Calculated properties

Crystal	Symmetry	Case	Theory	Remark	Relaxed work of separation W_sep in the 1×1 surface cell (both surfaces combined) [J/m^2]	Unrelaxed work of separation (both surfaces combined) [J/m^2]	Peak cohesive stress in unrelaxed cleavage, approximated by the stress at r2SCAN's peak-stress opening [GPa]
CuAu	P4/mmm	cleavage along the (001) plane, Strukturbericht L1_0, initial layer spacing d = 1.79 Å across the cut, half-crystals ending in Cu and Au respectively	RPBE on rescaled r2SCAN geometries	not checked against measurements	1.936	1.97	14.6